Calculated properties

| Formula | Symmetry | System | Theory | Remark | Vacuum work function [eV] |
|---|---|---|---|---|---|
| MnSbTe | - | neutral manganese vacancy in a sheet, 36-site supercell | HSE03 | doubtful: this k-mesh is coarse for a metal | 4.3 |
| BaGa | P63/mmc | (11-20) surface, 8.4 Å film | r2SCAN | - | 2.8 |
| Ni₂Hf₂Mg | P4/mbm | (100) surface, slab thickness = 7.2 Å | r2SCAN | - | 4.0 |
| SnZr₂ | I4/mcm | (101) surface, slab thickness = 4.4 Å | HSE06 | - | 3.9 |
| Nb4V2C3 | - | (10-10) film, about 9 Å thick ({11-20} on the underlying hexagonal axes) | HISS | - | 3.3 |
| Al₄Ga₂Ba | - | film with its surfaces parallel to the (110) planes, roughly 9 angstroms thick, using the ordered phase's crystallographic axes, outermost gallium atoms replaced by silicon | optB88-vdW | - | 4.1 |
| SnIn₂Ti₅ | I4/mmm | (100) surface, slab thickness = 10.3 Å | HSE06 | - | 4.2 |
| TiZrSi₄ | Pmma | (100) surface, slab thickness = 7.2 Å | PBEsol | - | 4.4 |
| Al₆PdLa₂ | P-3m1 | (10-10) surface, slab thickness = 10.5 Å | HSE06 | - | 3.0 |
| InPd₂Y₂ | - | film with its surfaces parallel to the (100) planes, ~8 Å thick, outermost Pd replaced by Ge | vdW-DF2 | - | 3.9 |
| NbSn2S4Se2 | C2/m | sheet, 3 layers | rVV10 | - | 5.8 |
| Ni4Al | - | (001) film, about 7 Å thick, with Mo for the outermost Al | r2SCAN | - | 4.8 |
| SnAu₃Mg₂Sr₃ | Amm2 | (010) surface, slab thickness = 20.2 Å | r2SCAN+SOC | - | 2.8 |
| Ga₂In₃Mg₄ | - | film with its surfaces parallel to the (110) planes, roughly 8 angstroms thick, using the ordered phase's crystallographic axes, outermost indium atoms replaced by aluminum | r2SCAN | - | 3.6 |
| GaNi₂La | - | film with its surfaces parallel to the (10-10) planes, roughly 11 angstroms thick, using the ordered phase's crystallographic axes, outermost lanthanum atoms replaced by lutetium | PBEsol | - | 4.0 |
| InBa₂O₄ | I4/mmm | (100) surface, slab thickness = 10.5 Å | mBEEF | - | 4.8 |
| Al₅Ir₆Zr | Cmmm | (010) surface, slab thickness = 12.5 Å | r2SCAN | - | 5.1 |
| Bi₂Te₃ (bismuth(III) telluride) | - | neutral bismuth vacancy (6-fold site) in a sheet, 30-site supercell | PBEsol | doubtful | 4.1 |
| PdBaGeSi₂ | I4mm | (100) surface, slab thickness = 4.4 Å | optPBE-vdW | - | 3.7 |
| Al₂AgAu₂La | P-3m1 | (11-20) surface, slab thickness = 11.0 Å | PBEsol | - | 4.1 |
| TiFe2Al5 | I4/mmm | (100) surface, 3.9 Å film | HSE06 | - | 4.3 |
| Ni₂B (dinickel boride) | Fm-3m | (311) surface, slab thickness = 8.7 Å | r2SCAN+rVV10 | - | 4.6 |
| LaNi2In | R-3m | (11-20) surface, 8.8 Å film | MS-PBEl | - | 3.5 |
| AlFeMnMo | F-43m | (110) surface, slab thickness = 4.1 Å | PBEsol+SOC | - | 4.9 |